r2SCAN+rVV10 shifted to the HSE06 gap gives BiCd$_2$Rb$_2$As (P4mm, No. 99) an index of refraction at 589 nm for light polarized perpendicular to the c-axis of 3.98 and a refractive index n$_c$ at 589 nm of 3.51.